DFT results

Compound	Space group	Case	Functional	Remark	Result
*Al(CH₃)₃ → *Al(CH₃)₂ + *CH₃ on Ru(10-15) (CH₃ precoverage 7.4 nm⁻²)	-	surface cell area 1.35 nm²	harmonic transition-state theory on r2SCAN+rVV10//rev-vdW-DF2	the same calculation in rev-vdW-DF2 missed its lab check on clean surfaces' barriers; the layer rearranges into a higher form than its reference, and a lower one may exist; any barrier to entering the layer is left out; may be too fast, as any rise to the separated fragments isn't counted	log10(reaction probability per collision from the gas) at 300 °C, site blocking by the layer ignored 0.0
second transition state in the aqueous cleavage of the Si-N bond of SiCl(OH)2-NHSiH3 (a cluster model of nitride with leftover Cl) by F⁻ with NH4⁺	-	3 further explicit waters, etchant at 1 mol/L, its parts already together, associative path; at this point: H transfer	B3LYP-D4/C-PCM	-	Si–N distance to the leaving group 1.892 Å; magnitude of the imaginary wavenumber 937 cm^-1
amorphous Zr2Al2O7	-	reaction Zr-O + HBr → Zr-Br + H-O of one molecule with one Zr-O bond, at one 2.11 Å bond picked as typical, with the attacked Zr bonded to 7 O, and the leaving O to 1 Al and 2 Zr at angles of 107° and 115° to the bond	r2SCAN+rVV10	this method missed its lab check on reaction energies; a learned potential made the glass; other bonds change too; the search is unsure in glasses with a metal; the molecule falls apart with no barrier; the attacked bond doesn't fully break	ΔE_rxn (vs. free molecule + empty glass, negative = favourable) 2.88 eV
OH-terminated SiO₂(101) (α-cristobalite, single silanols, 4.9 OH nm⁻²)	-	etch step (*O)3Si(CH3) + CF3(g) → (*O)3Si(CH2•) + CHF3(g) (CF3• taking H), 1.63 nm² surface cell	r2SCAN+rVV10	this method missed its lab check on barriers; a barrierless path may exist; semilocal DFT tends to lower or remove radicals' barriers	E_act (adsorbed reactants → TS) 0.54 eV; transition-state energy relative to the separated reactants 0.26 eV; activation energy of the reverse reaction starting from the adsorbed products 0.65 eV; overall energy barrier (largest increase from any state to a subsequent one, including desorption) 0.54 eV
w-AlN	-	N–Zr complex (Nᵢ–Zr(Al)), charge -2, Cs symmetry, local vibrational mode: the 3rd highest of 3, mostly of atoms other than the defect's N	PBEsol at r2SCAN's lattice	-	harmonic mode frequency ω (72-site supercell, Brillouin zone sampled at one point) 989 cm^-1
Ge(110) with H termination away from the reaction site	-	reaction Si2Cl6(g) → SiCl3* + SiCl3* (dissociative adsorption) at two bonded surface atoms (bare Ge and bare Ge), 1.36 nm² surface cell	rev-vdW-DF2//r2SCAN+rVV10	not checked against measurements	binding energy before reaction (negative if bound) -0.41 eV; reaction energy relative to the separated reactants -1.15 eV
fourth transition state in the aqueous cleavage of the In-O bond of In(OH)2(H2O)-OSi(OH)3 (a cluster model of a silicate of In) by HF2⁻	-	3 further explicit waters, etchant at 1 mol/L, a path on which the metal first binds the new group; at this point: In-O breaks	B3LYP-D4/C-PCM	-	In–O distance to the leaving group 3.124 Å; magnitude of the imaginary wavenumber 55 cm^-1
subsurface interstitial B under the ferromagnetic Ni(111) surface	-	2.1 B atoms/nm², most stable site up to 2.15 Å deep	BEEF-vdW on rescaled rev-vdW-DF2 geometries	the same calculation in rev-vdW-DF2 missed its lab check on pure metals	solution energy of boron with respect to gaseous BH₃ less 3/2 H₂ (exothermic negative) -0.88 eV; relative energy (on-surface boron taken as zero) -0.64 eV
4H-SiC	P63mc	Re on Si's site, 4H polytype, charge +1, spin 1, on the quasi-cubic site of Si, about C3v symmetry, nucleus: C with 4 Si at 1.87 to 1.90 Å, 4.75 Å from the atom with the most spin, mean of 6 alike	PBEsol on HSE06 geometries	-	¹³C Fermi contact term a 1.92 MHz; b(¹³C) (where A∥ = a + 2b) 0.28 MHz; Voronoi spin population of the atom 0.004 electrons
gas-phase reaction MoH2Cp2 + cyclo[NHSiH2NHSiH2] → MoH(cyclo[NSiH2NHSiH2])Cp2 + H2	-	second reactant: a molecular model of a silazane ring of two Si; surface modeled: silicon nitride	r2SCAN-D4//ωB97X-D3(BJ)	not checked against measurements; a structure keeps a stray imaginary mode	molar reaction enthalpy ΔrH at T = 298 K 19.0 kJ mol⁻¹
La₂Hf₂O₇ (amorphous)	-	reaction La-O + H2O → La-OH + H-O of one molecule with one La-O bond, lowest identified by screening such bonds	PBE0-D3(BJ) on r2SCAN+rVV10 geometries	the same calculation in r2SCAN+rVV10 missed its lab check on reaction energies; a learned potential made the glass; the search is unsure in glasses with a metal; the attacked bond doesn't fully break; the energy may include a settling of the glass	ΔE_rxn (vs. free molecule + empty glass, negative = favourable) -1.77 eV
a-GaZnO (Ga:Zn = 1:5)	-	Ga atom (bonded to 4 O; 2.80 Å from the defect) at interstitial H (charge +1; as a hydroxyl; nearest metals Zn at 2.4 Å, Zn at 2.5 Å, Zn at 2.6 Å, Zn at 2.6 Å and Ga at 2.8 Å)	HSE06 on r2SCAN geometries	such values missed their lab check; a learned potential made the glass	⁷¹Ga quadrupole coupling constant (C_Q) -15.1 MHz